- SnBiSe3 (R-3), -0.8% biaxial strain in the (0001) plane: HSE06+D3 lattice constant a 6.968 Å, lattice constant c 21.15 Å, density 6.327 g/cm³, mean distance to the nearest neighbour 2.624 Å, shortest distance from Bi to its first shell of neighbours 2.947 Å, longest distance from Bi to its first shell of neighbours 2.995 Å
- monoclinic TeAsBr (P2₁/m): vdW-DF-cx bulk modulus 30 GPa
- orthorhombic CBr₃F (Pnma), at 3 GPa: r2SCAN+D3(BJ) lowest optical phonon at the zone centre (negative if imaginary) 30.12 cm⁻¹
- trigonal Ag₂Cu₇ (P3̄1m), on the lattice of Ni2Cu7: DFT-HSE06 theoretical band gap 0.00 eV
- orthorhombic Al₅Ga₃As₈ (Pmm2): DFT-PBEsol volume 22.8 Å³/atom
- tetragonal HgCr₂O₄ (I4₁/amd): r2SCAN+rVV10 theoretical band gap 1.08 eV
- trigonal BiNi₂F₉ (P321): DFT-r2SCAN spin polarisation near the Fermi level 67.65 %, largest spin moment on one atom 1.039 μB
- trigonal Mg₄Zn₄S₇Se (P3m1), +3% biaxial strain in the (10-10) plane: DFT-PBEsol energy relative to the unstrained cell 12.15 meV/atom, mean in-plane stress, positive in tension 3.083 GPa
- ilmenite-type ZnTiO3 (R-3): DFT-HSE06 theoretical smallest direct gap 4.861 eV, hole mass (harmonic mean over directions) 1.347 m_e; vs experiment: band gap 3.1 eV
- orthorhombic Zn₄SeSTe₂ (Aem2): DFT-PBEsol shear modulus (Hill average) 27.39 GPa, Young's modulus (Hill average) 71.31 GPa, Poisson's ratio (Hill average) 0.302, longitudinal speed of sound in a polycrystal 4.226 km/s, transverse speed of sound in a polycrystal 2.252 km/s
- monoclinic SnSi₄Ge₄C (Cm), +2.25% biaxial strain in the (100) plane: DFT-HSE06 energy relative to the unstrained cell 11.81 meV/atom, mean in-plane stress, positive in tension 4.090 GPa
- LaNiO3 (Imma), -1.5% biaxial strain in the (001) plane: DFT-PBEsol theoretical band gap 0.00 eV; vs experiment: unstrained LaNiO3 (phase not stated): band gap 0 eV (metallic, no gap)
- orthorhombic InAl₄Sb₅ (Imm2): DFT-r2SCAN volume 30.5 Å³/atom
- triclinic ScAl₅As₅Se (P1): DFT-HSE06 density of states within about 0.4 eV of the Fermi level 0.132 states/eV per atom
- monoclinic BaOCl (C2/m): DFT-PBEsol (remark: doubtful) hole mass (harmonic mean over directions) 6.551 m_e
- LaY3Ag2 (P4/mmm), +2.4% uniaxial strain along [110]: r2SCAN+SOC density of states within about 0.2 eV of the Fermi level 1.045 states/eV per atom, energy relative to the unstrained cell 2.895 meV/atom, uniaxial stress, positive in tension 1.373 GPa
- tetragonal PbMoO₄ (I4₁/a), at 16 GPa: DFT-r2SCAN mean electron effective mass 0.92 m_e
- monoclinic PdCrSe₄ (P2/m), spins alternating (010) planes: DFT-HSE06 largest spin moment on one atom 3.000 μB
- monoclinic FeBi₂F₈ (C2/m): DFT-PBEsol volume 14.4 Å³/atom
- FeSi-type CrSi, +3% biaxial strain in the (110) plane: DFT-r2SCAN mean in-plane stress, positive in tension 11.84 GPa
- orthorhombic MgPd₄Zn₂Ga (Cmmm), at 8 GPa: DFT-r2SCAN density of states within about 0.4 eV of the Fermi level 0.282 states/eV per atom
- rhombohedral NiLi₂Mn₂O₆ (R3): DFT-HSE06 net magnetic moment 0.18 μB/atom
- rhombohedral Ga₇P₂As₄Sb (R3m): DFT-PBEsol formation energy -0.28 eV/atom
- trigonal GaBN₂ (P3m1): PET-OMat-S (machine-learned potential) formation energy -0.46 eV/atom
- monoclinic MnCo₂Pt₈ (C2/m): DFT-PBEsol lattice constant a 13.82 Å, lattice constant b 3.840 Å, lattice constant c 6.080 Å, density 18.52 g/cm³, mean distance to the nearest neighbour 2.647 Å, β of the conventional cell 105.6 °
- trigonal HfTi₂SiC₄ (P3m1): DFT (LDA) mean electron effective mass 0.64 m_e
- rhombohedral BiWN₃ (R3c): DD-RSH-CAM theoretical smallest direct gap 2.031 eV
- triclinic ZnSnGePAs (P1): PET-MAD-S 1.6 (machine-learned potential) bulk modulus 61 GPa
- scheelite-type CaMoO4 (I41/a): vdW-DF-cx elastic constant C33 127.0 GPa, elastic constant C44 36.24 GPa, Poisson's ratio (Hill average) 0.295, longitudinal speed of sound in a polycrystal 5.596 km/s, transverse speed of sound in a polycrystal 3.017 km/s, elastic Debye temperature 427.0 K; vs experiment: C33 126.5 GPa (single crystal), C44 36.9 GPa (tetragonal 4/m, single crystal), Poisson's ratio 0.286 (tetragonal, single crystal, 298 K, Hill average of single-crystal constants, adiabatic, ultrasonic pulse), longitudinal speed of sound 5.634 km/s (293 K, Hill average from single-crystal elastic constants), transverse speed of sound 3.06 km/s (293 K, Hill average from single-crystal elastic constants), Debye temperature 432.8 K (298 K, from elastic constants, Hill average from single-crystal elastic constants, ultrasonic pulse)
- FeS2I (C2/m), +4.5% biaxial strain in the (001) plane: DFT-PBEsol (remark: doubtful) energy relative to the unstrained cell 37.05 meV/atom
- CaAl2Bi2 (P63/mmc): DFT-HSE06 elastic constant C33 72.12 GPa, elastic constant C44 25.48 GPa, Poisson's ratio (Hill average) 0.242, longitudinal speed of sound in a polycrystal 3.736 km/s, transverse speed of sound in a polycrystal 2.179 km/s, elastic Debye temperature 230.6 K
- tetragonal Ti₃Mo₅ (P4/mmm), +2.4% biaxial strain in the (110) plane, other dimensions held: DFT-HSE06 theoretical band gap 0.00 eV